{"formula": "rhombohedral cobalt titanate", "sg": "R-3, no. 148", "case": "substitutional Nb on the Ti site (Nb_{Ti}), 1 in 8", "xc": "PBE", "M_tot per cell [μB]": 23, "highest spin moment of any atom [μB]": 2.398}
{"formula": "rhombohedral lithium hexafluoroniobate", "sg": "R-3, no. 148", "case": "substitutional Ru on the Nb site (Ru_{Nb}), 1 in 4", "xc": "PBEsol", "M_tot per cell [μB]": 3, "highest spin moment of any atom [μB]": 2.062}
{"formula": "trigonal beryllium bromide", "sg": "P3121, no. 152", "case": "neutral Br self-interstitial (Br_{i}), 27-atom cell", "xc": "revPBE", "M_tot per cell [μB]": 1, "highest spin moment of any atom [μB]": 0.315}
{"formula": "Th2N2BrCl", "sg": "P21/m", "case": "Te substituting for Br, 1 in 4", "xc": "r²SCAN", "M_tot per cell [μB]": 1, "highest spin moment of any atom [μB]": 0.411}
{"formula": "Janus SnSSe", "sg": "P3m1", "case": "As substituting for Se, 11.1% As", "xc": "rev-vdW-DF2", "M_tot per cell [μB]": 0.993, "highest spin moment of any atom [μB]": 0.165}
{"formula": "orthorhombic chromium trioxide", "sg": "Ama2, no. 40", "case": "substitutional N on the O site (N_{O}) (site 2 of 3), 1 in 24", "xc": "PBE+D3(BJ)", "M_tot per cell [μB]": 1.003}
{"formula": "MgZn2Te3", "sg": "Imm2", "case": "Bi substituting for Zn, 1 in 10", "xc": "PBEsol", "M_tot per cell [μB]": 1, "highest spin moment of any atom [μB]": 0.262}
{"formula": "trigonal MgZn3S3Te", "sg": "P3m1, no. 156", "case": "substitutional Sb on the Te site (Sb_{Te}), 1 in 4", "xc": "LDA", "remark": "doubtful: the moment doesn't fit the electron count, so bands are partly filled on this k-mesh", "M_tot per cell [μB]": 0.546, "highest spin moment of any atom [μB]": 0.212}
{"formula": "monoclinic Ge9Si", "sg": "Cm, no. 8", "case": "neutral Ge-site vacancy (V_{Ge}) (site 5 of 9), 30-atom cell", "xc": "optB88-vdW", "remark": "doubtful", "M_tot per cell [μB]": 0.219, "highest spin moment of any atom [μB]": 0.024}
{"formula": "orthorhombic carbon", "sg": "Fmmm, no. 69", "case": "P at a substitutional site (P_{C}), 1 in 48", "xc": "optB88-vdW", "remark": "doubtful: the moment doesn't fit the electron count, so bands are partly filled on this k-mesh", "M_tot per cell [μB]": 0.555, "highest spin moment of any atom [μB]": 0.049}
{"formula": "monoclinic VSeO4", "sg": "P21/c, no. 14", "case": "substitutional Cl on the O site (Cl_{O}) (next to 1 Se and 1 V), 3.12% Cl", "xc": "PBE", "M_tot per cell [μB]": 9, "highest spin moment of any atom [μB]": 1.288}
{"formula": "tetragonal strontium hydride bromide", "sg": "P4/nmm, no. 129", "case": "neutral H-site vacancy (V_{H}), 24-atom cell", "xc": "r²SCAN", "M_tot per cell [μB]": 0.999, "highest spin moment of any atom [μB]": 0.046}